Simulation summary

[PBEsol on HSE06 geometries] C (space group Fd3̄m), substitutional Be impurity (BeC), charge +1, spin 3/2, about Td symmetry, nucleus: C with 4 C at 1.51 to 1.55 Å, 2.53 Å from the atom with the most spin, mean of 12 alike: isotropic ¹³C hyperfine coupling a = -1.10 MHz, axial ¹³C hyperfine coupling b (A∥ = a + 2b) = 1.05 MHz, net spin on the atom (in its Voronoi cell) = 0.028 electrons
[PBEsol on HSE06 geometries] 4H-SiC (space group P63mc), Sc on Si's site next to interstitial F, 4H polytype, charge -1, spin 1/2, on the quasi-cubic site of Si, about C1 symmetry, nucleus: C with 4 Si at 1.87 to 1.90 Å, 2.69 Å from the atom with the most spin (remark: this charge is never the stable one): isotropic ¹³C hyperfine coupling a = 22.2 MHz, axial ¹³C hyperfine coupling b (A∥ = a + 2b) = 8.45 MHz, net spin on the atom (in its Voronoi cell) = 0.081 electrons